[AM05] Al₆As₅Se (C2/m): calculated E_gap = 0.00 eV